Simulation summary

At the HSE06 level, a vacancy of Si next to interstitial O in diamond cubic Si (space group Fd-3m) (charge +1, spin 1/2, about C2v symmetry, nucleus: Si with 4 Si at 2.35 Å, 3.86 Å from the atom with the most spin, mean of 2 alike) (remark: the isotropic part lacks core polarization) shows an isotropic part of the ²⁹Si hyperfine tensor of -9.19 MHz and an A_dip(²⁹Si) (A∥ = A_iso + 2A_dip) of 0.84 MHz.